In3GaPAs3 (Cm, monoclinic), (010) face, 10.5 Å film
functional: HSEsol
computed lowest direct band-gap energy E_dir: 1.441 eV

YScGa2O6 (P-3, trigonal)
functional: DFT-PBEsol
directional harmonic mean hole mass ⟨1/mh*⟩⁻¹: 1.703 m₀
mixing energy relative to YGaO3 and ScGaO3 in the P63cm structure: -0.743 meV/atom

Y4C5 (Pbam, orthorhombic), Si on the C site (site 3 of 3), 1 in 20
functional: r2SCAN+SOC
density of states within about 0.4 eV of the Fermi energy: 0.301 states/eV per atom

ordered Ta0.8Nb0.2 (I4/m, tetragonal), neutral antisite Ta on the Nb sublattice, 25-atom cell
functional: DFT-HSE06
density of states within about 0.4 eV of the Fermi energy: 1.090 states/eV per atom

CdP2 (Pna21), In substituting for Cd, 1 in 8
functional: DFT-PBEsol
computed ε(lowest unoccupied) − ε(highest occupied): 0.000 eV

Hf3AlCN (P-3m1, trigonal), neutral Hf interstitial, 48-atom cell, from the pure elements
functional: DFT-r2SCAN
ΔEf: 1.97 eV

YTiNO2 (I212121), As substituting for N, 1 in 8
functional: r2SCAN+D3(BJ)-ATM
substitution energy: 4.74 eV

Ti5Fe4Rh (P4/mmm, tetragonal), (110) face, 4.2 Å film
functional: DFT-r2SCAN
remark: doubtful
surface energy: 2.18 J m⁻²

Ag2AuIn (Fm-3m, cubic)
functional: MACE-MPA-0 (machine-learned potential)
volume per atom: 19.0 A^3/atom

YbPb (P4/mmm, tetragonal)
functional: MVS
remark: doubtful
density of states within about 0.2 eV of the Fermi energy: 0.311 states/eV per atom
mean Fermi velocity ⟨vF⟩: 11.51 10⁵ m/s

ZrIr (Cmcm), (001) surface, 4.3 Å film
functional: HISS
remark: doubtful: it includes the strain energy of another functional's geometry
surface energy: 2.12 J m⁻²

AgCl (R3m, rhombohedral), (11-20) face, 6.3 Å film
functional: DFT-r2SCAN
remark: doubtful: the cells may differ in a second way, such as a distortion that only some of them made, so their differences needn't come from the stated change
surface energy: 0.12 J m⁻²

LaAsO4 (I41/a), P substituting for As, 1 in 10
functional: DFT-r2SCAN
remark: doubtful: the cell isn't fully relaxed
substitution energy: -3.69 eV

BaAuGa2 (Cmcm)
functional: DFT-PBEsol
incompressibility: 52 GPa

TiW5Cu2 (P-4m2)
functional: DFT-PBEsol
volume per atom: 14.7 A^3/atom

Sr14CaMg (P4/mmm, tetragonal)
functional: DFT-r2SCAN
unit-cell parameter a: 8.536 Å
c-axis length: 11.67 Å

PtNiAgAl3 (P3m1)
functional: DFT-r2SCAN
unit-cell parameter a: 2.882 Å
c-axis length: 12.14 Å
theoretical density: 8.414 g cm⁻³
mean nearest-neighbour (NN) spacing: 2.558 Å
minimum nearest-neighbour distance: 2.444 Å

BaYNO (Pca21, orthorhombic)
functional: DFT-PBEsol
volume per atom: 20.4 A^3/atom

Hf2Pt3Se5Te5 (Cm), As substituting for Se (site 1 of 5), 1 in 10
functional: PET-MAD-S 1.6 (machine-learned potential)
remark: doubtful: it includes the strain energy of another functional's geometry
substitution energy: 0.41 eV

Pt3Ni5 (C2/m, monoclinic), Ga on the Pt site (site 2 of 2), 1 in 9
functional: DFT-PBEsol
unit-cell parameter a: 11.04 Å
b-axis lattice constant: 2.630 Å
c-axis length: 8.649 Å
⟨d⟩ from the doped site to its 12 NNs: 2.621 Å
change in average atomic volume: -0.755 %

LaYS3 (P21/m), (001) surface, 15.6 Å film
functional: DFT-HSE06
CBM depth below vacuum: 4.33 eV

Rh3Ga2Al2 (R-3m, rhombohedral)
functional: DFT-HSE06
density of states within about 0.4 eV of the Fermi energy: 0.339 states/eV per atom

Mg2Sc2Ag3Zn (P-4m2, tetragonal), neutral antisite Ag on the Mg sublattice, 32-atom cell
functional: DFT-r2SCAN
mean radial shift ⟨Δr⟩ of the defect's first neighbours (negative if inward): 0.012 Å
maximum atomic displacement in the host lattice: 0.063 Å

ordered GaTe0.5Se0.5 (C2/m, monoclinic)
functional: PET-OMAD-S+D3(BJ) (machine-learned potential)
formation energy per atom: -0.37 eV per atom